Simulation summary

Crystal	System	Theory	Remark	Harmonic wavenumber [cm⁻¹]	Harmonic freq. (deuterated, H → D) [cm⁻¹]
Q³ α-cristobalite SiO2(101) surface (4.9 SiOH nm⁻²)	band of the O-H stretch of hydrogen-bonded OH bonded to Si (one mode per cell) at the reacting site after the step O-H* + Hf(MeCp)2Me(OMe) → O-Hf(MeCp)2Me* + MeOH, computational cell 1.6 nm² in area	r2SCAN+rVV10	such values missed their lab check in r2SCAN+rVV10; the product may have lower forms	3594	2618